DFT results

InB4Sb5 (space group Cm), Li_{i} (q = 0), 30-atom cell / HSE06 / N(E) within ~0.4 eV of EF: 0.158 states/eV per atom